Calculations on CaAlF6 (Fm-3m) (+1.5% uniaxial strain along [111]) with WC yield a density of states within about 0.2 eV of the Fermi energy of 1.399 states/eV per atom.

Calculations on Zr₃Se₄Te₂ (P3m1) with optB88-vdW yield a density of states within about 0.2 eV of the Fermi energy of 0.229 states/eV per atom.

Calculations on Au₄Cu₂Ga (I4/mmm) with DFT-PBEsol yield a density of states within about 0.2 eV of the Fermi energy of 0.300 states/eV per atom.

With DFT (LDA), we obtain for HfTa₂Ru₃ (P4/mmm) (in the HfZr₂Ru₃ lattice) a density of states within about 0.2 eV of the Fermi energy of 1.300 states/eV per atom.

With DFT-PBEsol, we obtain for HfTiAu₂ (P4mm) a density of states within about 0.2 eV of the Fermi energy of 0.515 states/eV per atom, a mean carrier speed at the Fermi energy of 4.379 10⁵ m/s, a G_Hill of 70.42 GPa, a polycrystalline Young's modulus (Hill) of 184.0 GPa, an elastic constant C11 of 207.5 GPa and an elastic constant C12 of 135.8 GPa.

Calculations on TiGaSi (Cmcm) ((001) in-plane biaxial strain of +2.4%) with DFT-PBEsol yield a density of states within about 0.2 eV of the Fermi energy of 0.513 states/eV per atom, a strain energy per atom of 11.15 meV per atom and a half-trace of the in-plane stress tensor (compression negative) of 4.824 GPa.

Calculations on Sr₂Au (Fm-3m) (in the Sr₂Ir lattice) with DFT-HSE06 yield a density of states within about 0.2 eV of the Fermi energy of 0.798 states/eV per atom and a mean carrier speed at the Fermi energy of 5.262 10⁵ m/s.

With DFT-PBEsol, we obtain for delafossite PdCoO₂ (R-3m) (+1.5% uniaxial deformation along [1-100]) a density of states within about 0.2 eV of the Fermi energy of 0.165 states/eV per atom, a mean carrier speed at the Fermi energy of 5.206 10⁵ m/s, a strain energy per atom of 1.785 meV per atom and a uniaxial normal stress (compression negative) of 3.788 GPa.

Calculations on Ta4WNb (P4/mmm) with MS-PBEl yield a density of states within about 0.2 eV of the Fermi energy of 1.137 states/eV per atom.

With TM, we obtain for TaSi (I41md) a density of states within about 0.2 eV of the Fermi energy of 0.836 states/eV per atom and a mean carrier speed at the Fermi energy of 2.418 10⁵ m/s.

Calculations on Ba4O3F (Pm-3m) with DFT-HSE06 yield a density of states within about 0.2 eV of the Fermi energy of 0.212 states/eV per atom.

Calculations on NiCu₃ (Cmmm) with HISS yield a density of states within about 0.2 eV of the Fermi energy of 0.275 states/eV per atom and a mean carrier speed at the Fermi energy of 8.769 10⁵ m/s.

Calculations on W₃Al₂ (P4/mbm) with DFT-HSE06 yield a density of states within about 0.2 eV of the Fermi energy of 0.503 states/eV per atom.

With DFT-HSE06, we obtain for Y₂RuNiZn (Imm2) ((001) in-plane biaxial strain of +2%) a density of states within about 0.2 eV of the Fermi energy of 0.487 states/eV per atom, a strain energy per atom of 7.690 meV per atom and a half-trace of the in-plane stress tensor (compression negative) of 2.894 GPa.

Calculations on BaCuPF (P4/nmm) (on the lattice of BaMnPF) with optPBE-vdW yield a density of states within about 0.2 eV of the Fermi energy of 0.522 states/eV per atom.

Calculations on TiAgSn (F-43m) with DFT (LDA) (remark: not the ground state) yield a density of states within about 0.2 eV of the Fermi energy of 1.469 states/eV per atom, a mean carrier speed at the Fermi energy of 1.860 10⁵ m/s, a spin polarization around the Fermi energy of 28.69 % and a largest single-site spin moment (m_max) of 0.221 μ_B.